{"formula": "bare Ge(100) in the p(2×2) buckled-dimer reconstruction", "case": "surface Ge atom (bonded to 3 Ge, and to C of the adsorbate; 0.5 Å below the adsorbate-free surface's top heavy atom) beside intact adsorbed RuCp2, adsorbed at an areal density of 0.78/nm²", "xc": "r2SCAN on r2SCAN+rVV10 geometries", "remark": "partly dissociated, with a bond stretched by over 18%", "Bader charge of Ge (ground state) [e]": 0.37, "Bader charge of Ge (with the core hole, counting its charge) [e]": 0.06}